Calculated properties

| formula | symmetry | case | method | remark | result |
|---|---|---|---|---|---|
| the reaction Cu(P(CH3)3)(acac)* → Cu(acac)* + P(CH3)3* on Al-terminated θ-CuAl2(001) precovered with 5.5 CH3 per nm² | - | 1.83 nm² cell, acac: acetylacetonate | rev-vdW-DF2 | this method missed its lab check on clean surfaces' barriers; the saddle has no imaginary mode on a rigid slab; the surface itself rearranges; the layer rearranges into a higher form than its reference, and a lower one may exist; the clean surface was searched harder than the layer; the clean surface's value is doubtful; further bonds break past the saddle | coverage-induced shift of the transition-state energy from its clean-surface value, both relative to the gas phase 1.69 eV |
| Al(CH3CH(CH3)O)(CH3)2(g) + CH3OH(g) → Al(CH3CH(CH3)O)(CH3O)(CH3)(g) + CH4(g) | - | - | transition-state theory with Eckart tunneling on PW6B95-D3(BJ)//ωB97X-D3(BJ) | the same calculation in ωB97M-V missed its lab check on rates; overstated, as the saddle lies below the reactants | log10 rate constant (cm3 molecule-1 s-1, 100 °C, high-P limit) -14.0; log10 rate constant (cm3 molecule-1 s-1, 200 °C, high-P limit) -14.3; log10 rate constant (cm3 molecule-1 s-1, 300 °C, high-P limit) -14.4; log10 rate constant (cm3 molecule-1 s-1, 400 °C, high-P limit) -14.5 |
| initially bare Nb(110), after adsorbing 26.1 H per nm² | - | reaction 1/2 H2(g) → H(surface), 0.92 nm² cell | r2SCAN+rVV10 | this method missed its lab check | mean differential reaction energy over the range from zero to this coverage -0.82 eV; interval-averaged reaction energy (coverage from 19.5/nm² to the current coverage) -0.58 eV |
| reactant complex of the gas-phase protolysis Cu(iPr-amd) + (CH3)2NNH2 → Cu(CH3N(CH3)NH) + HiPr-amd | - | singlet; HiPr-amd: N,N'-diisopropylacetamidine, iPr-amd: N,N'-diisopropylacetamidinate | PBE0-D3(BJ)//ωB97X-D3(BJ) | not checked against measurements | 298 K enthalpy referenced to the isolated reactants -131.2 kJ mol⁻¹ |
| β-Si3N4(0001) surface terminated with 6.0 NH2 and 6.0 NH per nm² | - | band of the symmetric N-H stretch of NH2 bonded to Si (one mode per cell) at the reacting site before the step N-H* + N-Hf(NH2)3* → (N)2Hf(NH2)2* + NH3 (earlier: HfCl4 binds at N-H and loses Cl as HCl, then NH3 replaces the grafted group's Cl with NH2, releasing HCl (three times)), cell area 1.5 nm² | rev-vdW-DF2 | not checked against measurements | I_IR per cell (E ⊥ surface) 2.4 km/mol |
| Co diffusion along the coincidence interface of Cu(111) with Al-terminated wurtzite AlN(0001) | - | matched at 13:9 surface cells, rotated by 13.9°, AlN strained by -2.2% and -2.2% | DFT (PBEsol) | the same calculation in r2SCAN missed its lab check; an idealized interface | migration barrier of the Co_Cu–V_Cu complex in the [-101] direction 0.92 eV; migration barrier of the Co_Cu–V_Cu complex in the [1-21] direction 0.92 eV; Co interstitial(cy) migration barrier along [-101] 1.12 eV; Co interstitial(cy) migration barrier along [1-21] 1.12 eV |
| H-terminated Ge(111) (one H per surface Ge atom) | - | etch step (*Ge)3GeCl + Cl2(g) → (*Ge)2GeCl2 + *GeCl (Cl2 breaking the Ge-Ge back bond), 1.25 nm² surface cell | rev-vdW-DF2//r2SCAN+rVV10 | not checked against measurements | ΔE_ads prior to reaction (< 0 when bound) -0.29 eV |
| Ru(C2H5)Cp(CO)2 adsorbed on Ru(10-15) precovered with 8.9 CO per nm² | - | 1.69 nm² cell | rev-vdW-DF2 | - | adsorbate net charge from Bader charge analysis -0.43 e; change in work function due to adsorption -1.02 eV; highest harmonic vibrational frequency of the adsorbate 3195 cm-1 |
| HfO2:Y,H (antipolar Pbca, Y = 6.25% of cations, H = 3.12% of anions) | - | cell and ions relaxed to zero stress, single Hf30Y2O62H2 SQS cell | DFT (LDA) | not checked against measurements | smallest pseudocubic lattice constant 4.962 Å; b_pc (a_pc ≤ b_pc ≤ c_pc) 5.021 Å; longest pseudocubic lattice constant 5.185 Å |
| zinc-blende ZnS(110) with 1 ML of H2S (one per surface Zn), one-third dissociated into SH and H | - | band of the bend of SH bonded to Si and Zn (the lower in wavenumber of 2 such; one mode per cell) at the reacting site after the step S-H* + SiMe3(NMe2) → S-SiMe3* + HNMe2, cell area 1.2 nm² | DFT (PBEsol) | not checked against measurements; the product may have lower forms | I_IR per cell (E ⊥ surface) 0.8 km/mol |
| gaseous SbMe2(iPr) | - | name: isopropyldimethylantimony | binary-encounter-Bethe (BEB) theory on G0W0 levels//ωB97X-D3(BJ) | this method missed its lab check | maximum of the total ionization cross section σ_ion(E) for electron collisions 20.8 Å² |
| Cu2O | No. 224 | magnesium dopant on a copper site, overall spin moment 1 μB when the defect charge is 0, 0 μB when it is -1, metastable arrangement when it is -1 | HISS | it has rearranged away from the named sites | mass-weighted structural difference ΔQ = (Σ m_i ΔR_i²)^½ between charge states 0 and -1 11.98 amu^½ Å; ΔR_max between charge states 0 and -1 0.75 Å |
| clean (001)-oriented C54 TiSi2 surface | - | C atom (bonded to 3 H and C; 2.7 Å above the adsorbate-free surface's top heavy atom) of intact adsorbed W(NtBu)2(NMe2)2, coverage 0.64 × 10¹⁴ cm⁻² | RPBE ΔSCF on r2SCAN+rVV10 geometries | its lab check passed, but had no case like this; the thin slab distorts; the surface is metastable, as it has a lower form; partly dissociated, with a bond stretched by over 18%; a bond of the surface opens | C 1s core-level binding energy (CLBE, Fermi-level reference, aligned to one measured peak) 284.92 eV |
| Q³ α-cristobalite SiO2(101) surface (4.9 SiOH nm⁻²) | - | those unreacted O-H bonds that were held in place (5 per cell) around the step O-H* + Hf(MeCp)2Me(OMe) → O-Hf(MeCp)Me(OMe)* + MeCpH, cell area 1.6 nm² | finite-field PBEsol | not checked against measurements; each bond is taken as a local mode | integrated molar absorption coefficient summed over their IR stretching bands (before the step, field normal to the surface) 35 km/mol |
| (2×1)-reconstructed Si0.5Ge0.5(100) with each dimer atom capped by a single H | - | Cl atom (in Cl3Zr; bonded to Zr; one of 3 alike) of the adsorbed product of the step Si-H* + ZrCl4 → Si-ZrCl3* + HCl, coverage 0.82 × 10¹⁴ cm⁻² | r2SCAN on r2SCAN+rVV10 geometries | one random arrangement of the alloy; the product may have lower forms | initial-state Bader charge of Cl (no core hole) -0.61 e; Bader charge of Cl with the core hole (hole charge included) 0.06 e; extra electrons in the adsorbate's Bader volumes with the core hole relative to the ground state (overestimate of charge transfer) 0.32; max–min spread in initial-state Cl 2p3/2 chemical shifts among like atoms 0.06 eV |
| one Ag interstitial in phosphorus-doped silica glass with one P per eight Si | - | charge state +1, averaged over the lowest-energy site in each cell | DFT (r2SCAN) | this method missed its lab check; the glass is a bond-switching model | NN distance around Ag 2.23 Å |
| 4H-SiC | - | pair made of an aluminum dopant on a silicon site and a chlorine dopant on a carbon site, 4H polytype, charge +1, spin 1/2, on the hexagonal site of C and the hexagonal site of Si, about Cs symmetry, nucleus: Si with 3 C at 1.83 Å, 1 Cl at 2.48 Å and 3 Si at 2.62 to 2.64 Å, with the most spin | PBEsol on HSE06 geometries | the isotropic part lacks core polarization | Si-29 contact hyperfine constant -82.8 MHz; A_dip(²⁹Si) (A∥ = A_iso + 2A_dip) -35.8 MHz |
| hexagonal La2O3 | - | copper dopant on a lanthanum site, spin-polarized, total moment 1 μB at charge state -1 and 0 μB at charge state -2 | DD-r2SCAN | it has rearranged away from the named sites; one vibration describes it poorly; the host also self-traps holes; such barriers missed their lab check, and real ones can be far lower | classical hole capture barrier at charge -2 from the configuration coordinate diagram 0.99 eV; non-radiative hole-capture barrier by Marcus theory, starting from charge state -2 0.20 eV |
| zinc-blende GaAs | F-43m | interstitial Ti, charge +2, spin 1, about C3v symmetry, nucleus: Ga with 4 As at 2.36 to 2.53 Å and 1 Ti at 2.71 Å, 2.71 Å from the atom with the most spin | DD-PBE0 on HSE06 geometries | the isotropic part lacks core polarization | A_iso(⁶⁹Ga) -12.8 MHz; anisotropic part (A∥ − a_iso)/2 of the ⁶⁹Ga hyperfine interaction 0.04 MHz |
| amorphous indium gallium zinc oxide with an atomic ratio of In:Ga:Zn = 2:1:2 | - | In atom (bonded to 5 O; 3.86 Å from the defect) at interstitial H (charge -1; as a hydroxyl; nearest metals Ga at 2.3 Å, Ga at 2.5 Å, Ga at 2.6 Å, Zn at 2.6 Å and In at 2.6 Å) | LAK on r2SCAN geometries | such values missed their lab check, which had only other elements; a learned potential made the glass; metals trap two of the electrons, and in HSE06 such forms are almost never as stable as charge +1; includes a lasting rearrangement of the glass; the sign means little, as η is near 1 | C_Q(¹¹⁵In) -162 MHz |
| amorphous indium gallium zinc oxide with an atomic ratio of In:Ga:Zn = 1:3:6 | - | O atom (bonded to 1 Ga and 3 Zn; 3.04 Å from the defect) at an O vacancy holding two H (charge 0; as two H on metals; the missing O was bonded to 4 Zn; nearest metals Zn at 1.8 Å, Zn at 2.1 Å, Zn at 2.4 Å, Zn at 2.8 Å and Ga at 3.4 Å) | LAK on r2SCAN geometries | such values missed their lab check; a learned potential made the glass | ¹⁷O C_Q 3.94 MHz |
| amorphous GaZnO_x (Ga/Zn = 1/1) | - | Zn atom (bonded to 4 O; 3.50 Å from the defect) at interstitial H (charge +1; as a hydroxyl; nearest metals Ga at 2.4 Å, Zn at 2.5 Å, Ga at 2.6 Å, Zn at 3.1 Å and Zn at 3.1 Å) | HSE06 on r2SCAN geometries | such values missed their lab check; a learned potential made the glass; includes a lasting rearrangement of the glass; the sign means little, as η is near 1 | ⁶⁷Zn quadrupolar coupling constant C_Q -19.6 MHz |
| MoO2Br2 + HCOOH → MoO(HCOO)(OH)Br2 (addition, gas phase) | - | - | PBE0-D3(BJ)//ωB97X-D3(BJ) | not checked against measurements | enthalpy barrier at 298 K with respect to the free reactants on the singlet potential energy surface 8.8 kJ mol⁻¹ |
| the reaction CH2CHCCH* → CHCHCCH* + H* on Mo/Si-terminated tetragonal MoSi2(110) | - | - | harmonic transition-state theory on r2SCAN+rVV10//rev-vdW-DF2 | the same calculation in rev-vdW-DF2 missed its lab check on barriers | log10 k_fwd (s⁻¹) at 200 °C 7.7; log10 k_fwd (s⁻¹) at 300 °C 8.7; log10 k_fwd (s⁻¹) at 400 °C 9.5; log10 of the reverse rate coefficient in s⁻¹ per surface site at 300 °C, for unit coverages of the reacting species 8.3; log10 of the reaction probability per incident gas molecule at 300 °C 0.0 |
| near-interface V_Ga at Al2SiO5/GaN(0001) | - | d = 6.1 Å from interface 1 into GaN, (0001) Ga-face of GaN abutting Al2SiO5, NN: 4 N | DFT (r2SCAN) | one site in one model; the defect moves or rebonds away from this site; a broken-symmetry spin state; the same calculation in HSE06 missed its lab check | U_eff (q = +1) -0.51 eV |
| (V_O + 2H) defect near the interface of SiO2 on the polar surfaces of GaN | - | 1.4 Å deep in a-SiO2 on N-face GaN (000-1), interface 2 | DFT (r2SCAN) | one site in one model; includes a wider rearrangement of the stack; the same calculation in HSE06 missed its lab check | (+2/0) charge transition level above the VBM of GaN 1.77 eV |
| TiSi | No. 62 | potassium dopant on a silicon site | optB86b-vdW on r2SCAN geometries | not checked against measurements | K impurity formation energy, referenced to bulk K and bulk Si 6.50 eV |
| uncovered, distorted (100) face of TaN in its cubic phase | - | surface Ta atom (bonded to 5 N, and to O of the adsorbate; 0.7 Å below the adsorbate-free surface's top heavy atom; one of 2 alike) beside intact adsorbed W(CO)6, coverage 0.65 × 10¹⁴ cm⁻² | r2SCAN on r2SCAN+rVV10 geometries | the thin slab distorts; the surface is metastable, as it has a lower form; a lower magnetic state wasn't used | initial-state Bader charge of Ta (no core hole) 1.98 e; Bader charge of Ta with the core hole (hole charge included) 1.49 e |
| amorphous GaZnO_x (Ga/Zn = 2/1) | - | O atom (bonded to 2 Ga and 1 Zn at 1.81 to 1.96 Å), sample 3, generated by quenching, no defect introduced | LAK on r2SCAN geometries | such values missed their lab check; a learned potential made the glass | ¹⁷O C_Q 4.49 MHz |
| amorphous In-Ga-Zn oxide (In:Ga:Zn = 3:1:1) | - | O atom (bonded to 2 In and 1 Ga; 3.40 Å from the defect) at an O vacancy (charge +2; the missing O was bonded to 3 In; nearest metals In at 2.4 Å, In at 2.5 Å, In at 3.0 Å, Zn at 3.1 Å and In at 3.2 Å) | LAK on r2SCAN geometries | such values missed their lab check; a learned potential made the glass | ¹⁷O C_Q 5.19 MHz |
| product complex for the gas-phase ligand-exchange reaction TiHBr3 + AlH3 → TiH2Br2 + AlH2Br | - | singlet state | ωB97M-V//ωB97X-D3(BJ) | not checked against measurements | 298 K enthalpy referenced to the isolated reactants -113.5 kJ mol⁻¹ |
| AlN | - | cobalt dopant on an aluminum site, charge -1, spin 3/2, about C3v symmetry, nucleus: Al with 4 N at 1.86 to 1.90 Å, 3.07 Å from the atom with the most spin, mean of 3 alike | hybrid DFT (HSE06) | the isotropic part lacks core polarization | a_iso(²⁷Al) 0.94 MHz; ²⁷Al dipolar hyperfine coupling b (A_∥ = a_iso + 2b) 0.65 MHz |